Calculations on an In atom (neighbours O at 2.02, 2.03, 2.10 and 2.10 Å; nearest metal Ga at 3.14 Å; 2.27 Å from the defect) at an O vacancy (charge +2; the missing O was bonded to 3 In and 1 Ga; nearest metals In at 2.3 Å, Ga at 2.4 Å, In at 2.5 Å, In at 3.2 Å and Ga at 3.5 Å) in amorphous In-Ga oxide (In:Ga = 2:1) with r²SCAN ΔSCF (remark: not checked against measurements; a learned potential made the glass; without the cell's charged background, about 0.2 eV higher per unit of positive charge) yield a XPS chemical shift ΔEb of the In 3d level relative to its mean in the defect-free film of 0.68 eV.
With rev-vdW-DF2, we obtain for an ordered monolayer of the alcohol C8H18O (R-OH → RO* + H*, R = octyl, H* on a surface anion) on pristine (10-10) face of GaN (1-molecule cell, 3.04 molecules/nm²) (remark: this kind of calculation missed its lab check) a ML thickness (top atom of uncoated substrate to top atom of film, leaving out H) of 7.3 Å.
With HSE06 on r²SCAN geometries, we obtain for an H atom (of a hydroxyl; nearest O at 0.973 and 1.97 Å; its O has Ga at 1.93 Å (which has 5 O), Ga at 2.09 Å (4 O)) at interstitial H (charge -1; as a hydroxyl; nearest metals Ga at 2.4 Å, Ga at 2.5 Å, Ga at 2.6 Å, Ga at 2.8 Å and Zn at 3.0 Å) in amorphous Ga-Zn mixed oxide with a molar Ga-to-Zn ratio of 2:1 (remark: such values missed their lab check, which had only other elements; a learned potential made the glass; metals trap two of the electrons; includes a lasting rearrangement of the glass) a ²H quadrupole coupling C_Q (eQV_zz/h) of 0.269 MHz and an asymmetry parameter η of the electric field gradient tensor of 0.03.
Calculations on the reaction HCOOH* → CHOH* + O* on Ru(0001) precovered with 1.3 COD per nm² (1.59 nm² cell, cod: 1,5-cyclooctadiene) with harmonic transition-state theory on RPBE//rev-vdW-DF2 (remark: any barrier to entering the layer is left out) yield a log10 γ (reaction probability per gas-phase collision with the surface, no blocking by the layer, 300 °C) of -11.8.
Calculations on the breaking of the Si–O bond of Si(CH3)2–O by HF in aqueous solution, in the Si(CH3)2O(SiH2O) ring representing a low-k organosilicate (3 additional explicit H₂O, etchant at 1 mol L⁻¹, associative reaction path) with B3LYP-D4/C-PCM (remark: this method missed its lab check; a structure keeps a stray imaginary mode) yield a Gibbs energy change at 25 °C on going from the structure at the foot of the ωB97M-V barrier to the one at its top of 36.8 kJ mol⁻¹.
With HSE06 on r²SCAN geometries, we obtain for a Ga atom (bonded to 5 O; to 4 O without the defect; 2.50 Å from the defect) at an O vacancy (charge +2; the missing O was bonded to 3 In and 1 Ga; nearest metals In at 2.4 Å, In at 2.5 Å, In at 2.5 Å, Ga at 2.5 Å and Ga at 3.2 Å) in amorphous In-Ga-Zn oxide (In:Ga:Zn = 1:4:1) (remark: such values missed their lab check; a learned potential made the glass; includes a lasting rearrangement of the glass) a gallium-71 quadrupolar coupling C_Q of 26.2 MHz.
With r²SCAN with HSE06 band edges, we obtain for Cu on Nb's site in B-Nb2O5 (space group C2/c) (in the growth that favours it most, with chemical potentials relative to the elements of -0.47 eV for Cu and -7.36 eV for Nb) (remark: not checked against measurements) a ΔEf(q = +3) with the Fermi energy at the VBM of 0.73 eV, a ΔEf(q = +2) with the Fermi energy at the VBM of 1.67 eV, a ΔEf(q = +1) with the Fermi energy at the VBM of 2.57 eV, a ΔEf(q = 0) with the Fermi energy at the VBM of 4.21 eV, a ΔEf(q = -1) with the Fermi energy at the VBM of 6.17 eV and a ΔEf(q = -2) with the Fermi energy at the VBM of 7.25 eV.
With r²SCAN with HSE06 band edges, we obtain for Br substituting for F (BrF) in orthorhombic yttrium(III) fluoride (space group Pnma) (4c site, nearest neighbors 3 Y + 8 F, mean bond length 2.63 Å, growth limit giving the lowest formation energy, Δμ(Br) = -2.82 eV and Δμ(F) = -5.93 eV vs. the elemental phases) (remark: an unsure finite-size correction; not checked against measurements) a ΔEf(q = +4) with the Fermi energy at the VBM of -5.46 eV and a ΔEf(q = +3) with the Fermi energy at the VBM of -3.90 eV.
With r2SCAN meta-GGA, we obtain for Y migration by the vacancy mechanism in TiSi2 (space group Fddd) (on Ti's site, paired with a vacancy of Ti, axes a < b < c) (remark: not checked against measurements) a solute–vacancy binding enthalpy at 0 K (positive when the pair is bound) of 0.23 eV.
With PBEsol on HSE06 geometries, we obtain for Sn on Ge's site next to a vacancy of Si in zinc-blende SiGe (space group F-43m) (an ordered alloy, charge +1, spin 1/2, about Cs symmetry, nucleus: Si with 3 Ge at 2.39 to 2.44 Å and 1 Sn at 2.71 Å, 4.37 Å from the atom with the most spin, mean of 2 alike) (remark: sensitive to the k-mesh; rough, as it's sensitive to the k-mesh; the isotropic part lacks core polarization) an isotropic HFCC of ²⁹Si of -6.15 MHz and a ²⁹Si dipolar hyperfine coupling T (A∥ = a_iso + 2T) of -1.69 MHz.
Calculations on the reaction SiH2Cl2 → SiH2Cl* + Cl* (dissociative adsorption) on bare α-Al2O3(0001) (1.37 nm² cell) with transition-state theory on HSE06-D3(BJ)//r²SCAN+rVV10 (remark: r2SCAN+rVV10 missed its lab check on barriers) yield a log10 of the rate constant (s⁻¹) for reaction from the adsorbed state at 100 °C of 9.3, a log10 of the rate constant (s⁻¹) for reaction from the adsorbed state at 200 °C of 9.9, a log10 of the rate constant (s⁻¹) for reaction from the adsorbed state at 300 °C of 10.3 and a log10 of the rate constant (s⁻¹) for reaction from the adsorbed state at 400 °C of 10.6.
Calculations on a Ga atom (bonded to 4 O; 2.68 Å from the defect) at interstitial H (charge +1; as a hydroxyl; nearest metals Ga at 2.4 Å, In at 2.6 Å, Ga at 2.7 Å, Zn at 2.9 Å and Ga at 3.2 Å) in amorphous multicomponent oxide with In, Ga and Zn cations in a mole ratio of 1:3:2 with r2SCAN meta-GGA (remark: such values missed their lab check; a learned potential made the glass) yield a gallium-71 quadrupolar coupling C_Q of 13.0 MHz and an asymmetry parameter η of the electric field gradient tensor of 0.81.
Calculations on the band of the bend of OH bonded to Si (the lower in wavenumber of 2 such; one mode per cell) at the reacting site after the step O-SiH2I* + H2O → O-SiH2(OH)* + HI (earlier: SiH2I2 binds at O-H and loses I as HI) on low-cristobalite SiO2(101) (single-silanol coverage: 4.9 nm⁻²) (slab model with a cell area of 1.6 nm²) with r²SCAN+rVV10 (remark: not checked against measurements; the product may have lower forms) yield an integrated IR absorption intensity per cell, polarised along the surface normal of 26 km/mol.
Calculations on the dissociation of CO2* into CO* and O* on the Si-terminated (112) surface of tetragonal WSi2 precovered with 12.9 O atoms/nm² (periodic surface cell of 1.24 square nanometres) with rev-vdW-DF2 (remark: this method missed its lab check on clean surfaces' barriers; the surface itself rearranges; the layer rearranges into a higher form than its reference, and a lower one may exist; may include a further rebuilding of the surface) yield a transition-state energy relative to the adsorbed reactant of 1.28 eV, an Ea of the reverse step, with the products adsorbed apart as the reference of 1.82 eV, an Ea,app (from the gas-phase reactant) of 0.50 eV and a difference in gas-referenced transition-state energy between the covered and clean surfaces (covered − clean) of 0.80 eV.
Calculations on an O atom (bonded to 1 In and 2 Ga at 1.83 to 2.08 Å) in amorphous multicomponent oxide with In, Ga and Zn cations in a mole ratio of 1:2:1 (pristine, quenched model 6) with LAK on r²SCAN geometries (remark: such values missed their lab check; a learned potential made the glass) yield a ¹⁷O NMR quadrupolar coupling parameter C_Q of 4.48 MHz.
With r2SCAN meta-GGA, we obtain for an extra In atom in amorphous Ti42Si8N50 (relaxed from the largest voids, mean over sites) (remark: a learned potential made the glass) an atoms-in-molecules (AIM) charge on In in its relaxed site of 0.45 e, a Bader volume of In at rest of 20.2 Å^3, a m_In at the local minimum of 0 Bohr magnetons and an equilibrium distance between In and the closest atom of 2.24 Å.